First-principles data

According to hybrid DFT (HSE06), tetragonal TiCuAl (P4/nmm, No. 129) (keeping the VCuAl lattice) has a density of states N(E) averaged over approximately EF ± 0.2 eV of 0.445 states/eV per atom.